Simulation summary

Ag5Pd3Al (Imm2)
functional: DFT (PBEsol)
near-Fermi-level density of states (DOS, window half-width ≈ 0.4 eV): 0.300 states/eV per atom
formation energy referenced to the I4/mmm phases of Pd<sub>8</sub>Al and Ag<sub>8</sub>Al: -61.16 meV atom⁻¹

NNi<sub>8</sub> (111) surface (Fm-3m, cubic), slab thickness = 4.1 Å
functional: r²SCAN+rVV10
WF: 5.22 eV

AlFeMnW (F-43m, cubic), neutral Mn<sub>W</sub> defect, 32-atom supercell, referenced to the pure elements
functional: BEEF-vdW
remark: doubtful: it includes the strain energy of another functional's geometry
ΔE<sub>f</sub>: 0.60 eV

Pd<sub>4</sub>Pt (I4/m, tetragonal)
functional: r²SCAN+D3(BJ)-ATM+SOC
near-Fermi-level density of states (DOS, window half-width ≈ 0.2 eV): 1.776 states/eV per atom

Fe3Ga (Pm-3n), neutral Ga vacancy, 32-atom cell, Ga-rich
functional: r2SCAN meta-GGA
ΔE<sub>f</sub>: 3.20 eV

FeSc<sub>4</sub>Te (001) surface (C2/c, monoclinic), slab thickness = 5.1 Å
functional: optPBE-vdW
near-Fermi-level density of states (DOS, window half-width ≈ 0.2 eV): 1.226 states/eV per atom

S<sub>2</sub>TeZn<sub>3</sub> (R3m, rhombohedral), Mg<sub>Zn</sub> defect (next to 3 S and 1 Te), sublattice concentration 1/12
functional: r2SCAN meta-GGA
substitution energy: -1.37 eV

C<sub>2</sub>N<sub>2</sub>Nb<sub>3</sub>Ta (11-20) surface (P-6m2, hexagonal), slab thickness = 4.5 Å
functional: r²SCAN+SOC
WF: 4.04 eV

F<sub>6</sub>FeY (100) surface (C2/m, monoclinic), slab thickness = 13.1 Å
functional: HISS
calculated E<sub>g</sub>: 4.59 eV

HfRuFeGa (F-43m), neutral Fe vacancy, 32-atom cell, from the pure elements
functional: r2SCAN meta-GGA
ΔE<sub>f</sub>: -0.34 eV

PtAu8 (I4/mmm), (001) surface, 8.1 Å film
functional: r2SCAN meta-GGA
surface energy γ: 1.15 J/m^2

Zr2TiAl3 (P63/mmc), (10-10) surface, 9.3 Å film
functional: PET-MAD-S 1.6 (machine-learned potential)
surface energy γ: 1.80 J/m^2

Sn<sub>4</sub>Ti<sub>7</sub> (C2/m, monoclinic), Bi<sub>Sn</sub> defect (10-fold site), sublattice concentration 1/12
functional: r²SCAN+D3(BJ)
near-Fermi-level density of states (DOS, window half-width ≈ 0.4 eV): 0.941 states/eV per atom

In<sub>2</sub>Sc<sub>3</sub>Se<sub>6</sub> (010) surface (C2/m, monoclinic), slab thickness = 11.5 Å
functional: HSE06 hybrid DFT
near-Fermi-level density of states (DOS, window half-width ≈ 0.2 eV): 0.181 states/eV per atom

La<sub>6</sub>PtZn<sub>5</sub> (100) surface (Cmmm, orthorhombic), slab thickness = 7.8 Å
functional: r2SCAN meta-GGA
near-Fermi-level density of states (DOS, window half-width ≈ 0.2 eV): 0.867 states/eV per atom

IrKS<sub>2</sub> (P-3m1, trigonal)
functional: PET-MAD-S 1.6 (machine-learned potential)
frequency of the lowest Γ-point optical mode (negative values denote imaginary frequencies): 92.68 1/cm

AgCuGeSe3 (Cc), (010) surface, 6.0 Å film
functional: r2SCAN meta-GGA
surface energy γ: 0.34 J/m^2

Pb<sub>2</sub>S<sub>3</sub>SeSn<sub>2</sub> (110) surface (P4mm, tetragonal), slab thickness = 5.9 Å
functional: PET-OMat-S (machine-learned potential)
surface energy γ: 0.05 J/m^2

Ag<sub>8</sub>Cu (P-3m1, trigonal), neutral Vac<sub>Cu</sub> defect, supercell of 36 atoms, under silver-rich conditions
functional: optPBE-vdW
remark: doubtful: it includes the strain energy of another functional's geometry
ΔE<sub>f</sub>: 0.89 eV

TiAuAl (F-43m)
functional: PET-OMat-S+D3(BJ) (machine-learned potential)
polycrystalline longitudinal sound velocity: 4.916 km/s
polycrystalline shear wave velocity: 2.635 km/s
θ<sub>D</sub> from elastic constants: 332.7 K

MgO<sub>6</sub>V<sub>2</sub> (C2/m, monoclinic)
functional: HISS
remark: doubtful: a label or description may not fit the structure that was computed
calculated largest energy gap near the Fermi level: 4.901 eV
calculated energy separation between the highest filled and lowest empty states: 4.901 eV

SrCaPdGa (Amm2)
functional: PET-OMat-S (machine-learned potential)
frequency of the lowest Γ-point optical mode (negative values denote imaginary frequencies): 77.95 1/cm

CrF<sub>6</sub>La (001) surface (Fm-3m, cubic), slab thickness = 12.6 Å
functional: PBEsol+DMFT
highest long-lived on-site d-electron moment in the paramagnetic (PM) phase: 2.929 μB
largest instantaneous d-electron local moment: 3.010 μB

Hf2Nb2S7Te (Cm), N substituting for S (site 2 of 7), 1 in 14
functional: rVV10
near-Fermi-level density of states (DOS, window half-width ≈ 0.4 eV): 0.429 states/eV per atom